Calculated properties

DFT (PBEsol) run on titanium nitride (TiN) [Fm-3m], (5 5 3) surface plane, stepped surface vicinal to Ti-ended (111), unreconstructed, PBEsol ground-state edge termination at mid-range μ, 3-fold coordinated Ti as least-coordinated atom, 0.67 more N atoms per period than bulk and terraces (remark: not checked against measurements) finished: E_vac − E_F = 4.25 eV; vs expt.: TiN (Fm-3m): work function = 4.5 eV (approximate value)